Calculated properties

| formula | case | theory | remark | quadrupole coupling C_Q of ¹⁷O [MHz] | field-gradient asymmetry η |
|---|---|---|---|---|---|
| amorphous oxide of In and Zn in the atomic ratio 1:1 | O atom (bonded to 1 In and 2 Zn; to 1 In and 3 Zn without the defect; 2.86 Å from the defect) at interstitial H (charge -1; as a hydroxyl; nearest metals In at 2.6 Å, In at 2.6 Å, Zn at 2.7 Å, In at 2.7 Å and Zn at 2.7 Å) | r²SCAN | such values missed their lab check; a learned potential made the glass; the structure isn't a minimum in HSE06; it may ionize in a larger cell; metals trap two of the electrons, and in HSE06 such forms are almost never as stable as charge +1; includes a lasting rearrangement of the glass | 3.70 | 0.46 |